Simulation summary

| formula | space group | theory | result |
|---|---|---|---|
| TlMnVSe3 | Cmcm | r2SCAN meta-GGA | thallium 6s occupation number per atom 1.9; Tl 6s-band center vs. EF (occupied states) -5.06 eV; thallium 6p occupation number per atom 1.0; manganese 3d occupation number per atom 5.4; Mn 3d-band center vs. EF (occupied states) -2.91 eV; vanadium 3d occupation number per atom 3.7 |
| CsCoHP3O10 | C2 | r²SCAN+U | phosphorus 3p occupation number per atom 1.1; DOS-weighted average of E − E_VBM over occupied P 3p states -5.50 eV; oxygen 2p occupation number per atom 5.0; DOS-weighted average of E − E_VBM over occupied O 2p states -3.00 eV |
| C18H18N8NiO2 | P-1 | r²SCAN+rVV10 | nickel 3d occupation number per atom 8.3; DOS-weighted average of E − E_VBM over occupied Ni 3d states -1.58 eV; carbon 2p occupation number per atom 2.7; DOS-weighted average of E − E_VBM over occupied C 2p states -5.44 eV; oxygen 2p occupation number per atom 4.8; DOS-weighted average of E − E_VBM over occupied O 2p states -4.93 eV |
| CaFe2O4 | Pnma | r²SCAN+U | iron 3d occupation number per atom 5.7; DOS-weighted average of E − E_VBM over occupied Fe 3d states -5.81 eV; oxygen 2p occupation number per atom 5.2; DOS-weighted average of E − E_VBM over occupied O 2p states -2.79 eV |
| Ag3Sn2Si3P6 | I-43m | r2SCAN meta-GGA | silicon 3p occupation number per atom 2.4; phosphorus 3p occupation number per atom 3.7; DOS-weighted average of E − E_VBM over occupied P 3p states -4.45 eV |
| Sr9Cr5O18 | Cmc21 | r²SCAN+U | chromium 3d occupation number per atom 4.0; DOS-weighted average of E − E_VBM over occupied Cr 3d states -3.31 eV; oxygen 2p occupation number per atom 5.1; DOS-weighted average of E − E_VBM over occupied O 2p states -3.32 eV |
| YbHgSn | P63mc | r2SCAN meta-GGA | tin 5s occupation number per atom 1.4; Sn 5s-band center vs. EF (occupied states) -8.00 eV; tin 5p occupation number per atom 3.2; Sn 5p-band center vs. EF (occupied states) -2.87 eV |
| Ba8RhPt2Zn | P2/m | r2SCAN meta-GGA | zinc 3d occupation number per atom 10; Zn 3d-band center vs. EF (occupied states) -7.51 eV |
| Y3Rh7Pd2 | R-3m | r2SCAN meta-GGA | yttrium 4d occupation number per atom 1.9; Y 4d-band center vs. EF (occupied states) -2.49 eV; rhodium 4d occupation number per atom 8.3; Rh 4d-band center vs. EF (occupied states) -2.51 eV; palladium 4d occupation number per atom 9.2; Pd 4d-band center vs. EF (occupied states) -3.12 eV |
| Sr2Ag3Ga5 | P-4m2 | r2SCAN meta-GGA | silver 4d occupation number per atom 9.8; Ag 4d-band center vs. EF (occupied states) -5.16 eV; gallium 4s occupation number per atom 1.2; Ga 4s-band center vs. EF (occupied states) -6.20 eV; gallium 4p occupation number per atom 2.4; Ga 4p-band center vs. EF (occupied states) -2.97 eV |
| PrMn7O12 | C2/m | r²SCAN+U | praseodymium 5d occupation number per atom 1.2; Pr 5d-band center vs. EF (occupied states) -4.75 eV; manganese 3d occupation number per atom 4.9; Mn 3d-band center vs. EF (occupied states) -4.70 eV; oxygen 2p occupation number per atom 5.1; O 2p-band center vs. EF (occupied states) -4.53 eV |
| TiPdPtZn | I-4m2 | r2SCAN meta-GGA | titanium 3d occupation number per atom 2.9; Ti 3d-band center vs. EF (occupied states) -2.70 eV; palladium 4d occupation number per atom 9.3; Pd 4d-band center vs. EF (occupied states) -4.11 eV; platinum 5d occupation number per atom 9.0; Pt 5d-band center vs. EF (occupied states) -4.26 eV |
| C14H20N2O3S | P-1 | r²SCAN+rVV10 | nitrogen 2p occupation number per atom 3.3; DOS-weighted average of E − E_VBM over occupied N 2p states -4.23 eV; sulfur 3p occupation number per atom 1.3; DOS-weighted average of E − E_VBM over occupied S 3p states -7.34 eV |
| Sr2ZnBiSb | P21/m | r²SCAN+rVV10 | antimony 5s occupation number per atom 1.8; Sb 5s-band center vs. EF (occupied states) -8.72 eV; antimony 5p occupation number per atom 4.8; Sb 5p-band center vs. EF (occupied states) -1.57 eV |
| Rh3Ir7 | C2/m | r2SCAN meta-GGA | rhodium 4d occupation number per atom 8.1; Rh 4d-band center vs. EF (occupied states) -3.49 eV; iridium 5d occupation number per atom 7.8; Ir 5d-band center vs. EF (occupied states) -3.85 eV |
| C11H8Cl2N2OS | P-1 | r²SCAN+rVV10 | carbon 2p occupation number per atom 2.6; DOS-weighted average of E − E_VBM over occupied C 2p states -5.07 eV; hydrogen 1s occupation number per atom 0.6; DOS-weighted average of E − E_VBM over occupied H 1s states -6.14 eV; oxygen 2p occupation number per atom 4.6; DOS-weighted average of E − E_VBM over occupied O 2p states -3.41 eV |
| Ag8Zn2Ga | C2/m | r2SCAN meta-GGA | gallium 4p occupation number per atom 2.7; Ga 4p-band center vs. EF (occupied states) -3.30 eV |
| C12H9O3PSe | R3c | r²SCAN+rVV10 | carbon 2p occupation number per atom 2.8; DOS-weighted average of E − E_VBM over occupied C 2p states -4.91 eV; hydrogen 1s occupation number per atom 0.7; DOS-weighted average of E − E_VBM over occupied H 1s states -6.66 eV; phosphorus 3p occupation number per atom 2.4; DOS-weighted average of E − E_VBM over occupied P 3p states -6.12 eV |
| CsKSb2O4 | C2 | r2SCAN meta-GGA | cesium 5p occupation number per atom 5.9; DOS-weighted average of E − E_VBM over occupied Cs 5p states -7.74 eV; potassium 3p occupation number per atom 6.0; DOS-weighted average of E − E_VBM over occupied K 3p states -13.27 eV; antimony 5s occupation number per atom 1.4; DOS-weighted average of E − E_VBM over occupied Sb 5s states -6.66 eV |
| Y6RhSn2 | P-62m | r2SCAN meta-GGA | tin 5p occupation number per atom 3.2; Sn 5p-band center vs. EF (occupied states) -2.00 eV |
| Ag3Pt3Te8 | R-3m | r²SCAN+rVV10 | tellurium 5p occupation number per atom 4.3; Te 5p-band center vs. EF (occupied states) -3.57 eV |
| In2GaAlS4 | I-4 | r²SCAN+rVV10 | aluminum 3p occupation number per atom 1.6; sulfur 3p occupation number per atom 4.7; DOS-weighted average of E − E_VBM over occupied S 3p states -3.37 eV |
| HfCoRhPt | Pmmm | r2SCAN meta-GGA | hafnium 5d occupation number per atom 3.0; Hf 5d-band center vs. EF (occupied states) -3.33 eV; cobalt 3d occupation number per atom 7.7; Co 3d-band center vs. EF (occupied states) -2.21 eV; rhodium 4d occupation number per atom 8.3; Rh 4d-band center vs. EF (occupied states) -2.76 eV |
| Ca6In5Bi | Cmmm | r2SCAN meta-GGA | bismuth 6p occupation number per atom 4.4; Bi 6p-band center vs. EF (occupied states) -2.42 eV |
| BaMg5In7 | Imm2 | r2SCAN meta-GGA | barium 5p occupation number per atom 6.0; Ba 5p-band center vs. EF (occupied states) -13.99 eV; indium 5s occupation number per atom 1.4; In 5s-band center vs. EF (occupied states) -5.23 eV; indium 5p occupation number per atom 2.5; In 5p-band center vs. EF (occupied states) -2.79 eV |
| CuZnI3 | P-1 | r²SCAN+rVV10 | copper 3d occupation number per atom 9.9; DOS-weighted average of E − E_VBM over occupied Cu 3d states -1.36 eV; zinc 3d occupation number per atom 10; DOS-weighted average of E − E_VBM over occupied Zn 3d states -7.25 eV; iodine 5p occupation number per atom 5.5; DOS-weighted average of E − E_VBM over occupied I 5p states -2.82 eV |
| LaCo4Sn6 | I-42m | r2SCAN meta-GGA | lanthanum 5d occupation number per atom 2.4; La 5d-band center vs. EF (occupied states) -3.10 eV; lanthanum 4f occupation number per atom 0.2; La 4f-band center vs. EF (occupied states) -1.79 eV; cobalt 3d occupation number per atom 8.1; Co 3d-band center vs. EF (occupied states) -1.83 eV |
| Ba2BiGaO6 | R-3m | r2SCAN meta-GGA | barium 5p occupation number per atom 5.9; DOS-weighted average of E − E_VBM over occupied Ba 5p states -10.63 eV; bismuth 6s occupation number per atom 0.9; DOS-weighted average of E − E_VBM over occupied Bi 6s states -8.67 eV; bismuth 6p occupation number per atom 1.1; DOS-weighted average of E − E_VBM over occupied Bi 6p states -3.86 eV |
| Hf2Rh2In | P4/mbm | r2SCAN meta-GGA | hafnium 5d occupation number per atom 2.9; Hf 5d-band center vs. EF (occupied states) -2.68 eV; rhodium 4d occupation number per atom 8.3; Rh 4d-band center vs. EF (occupied states) -2.89 eV; indium 5s occupation number per atom 1.1; In 5s-band center vs. EF (occupied states) -6.15 eV |
| K2AcBiTe4 | P2/m | r²SCAN+rVV10 | actinium 5f occupation number per atom 0.4; DOS-weighted average of E − E_VBM over occupied Ac 5f states -2.04 eV; tellurium 5s occupation number per atom 1.8; DOS-weighted average of E − E_VBM over occupied Te 5s states -9.58 eV; tellurium 5p occupation number per atom 4.7; DOS-weighted average of E − E_VBM over occupied Te 5p states -1.11 eV |
| La3Ir4Zn7 | C2/m | r2SCAN meta-GGA | lanthanum 5d occupation number per atom 2.5; La 5d-band center vs. EF (occupied states) -2.90 eV; lanthanum 4f occupation number per atom 0.2; La 4f-band center vs. EF (occupied states) -1.91 eV; iridium 5d occupation number per atom 8.4; Ir 5d-band center vs. EF (occupied states) -2.45 eV |
| V2AuN | R-3m | r2SCAN meta-GGA | vanadium 3d occupation number per atom 3.7; V 3d-band center vs. EF (occupied states) -2.52 eV; gold 5d occupation number per atom 9.6; Au 5d-band center vs. EF (occupied states) -4.81 eV; nitrogen 2p occupation number per atom 4.1; N 2p-band center vs. EF (occupied states) -6.52 eV |